Computed values

C solute at the Σ5(210)[001] STGB in fcc Rh (area per solute atom of 0.81 nm²) was studied in DFT (PBEsol) (remark: the same calculation in r2SCAN missed its lab check), where its solute binding energy at the most stable site relative to an interstitial site in bulk Rh, negative if bound equals -1.09 eV.
Within DFT (r2SCAN), O segregant at the N-terminated Rh(111)/TiN(111) coincidence interface (one solute atom per 1.00 nm², with TiN strained -0.4% and -0.4% to fit a 16:13 surface-cell match at 13.9° rotation) (remark: not checked against measurements; an idealized interface, with no sites tried inside the TiN) is found to have a solute binding energy at the most stable site relative to an interstitial site in bulk Rh, negative if bound of -1.21 eV.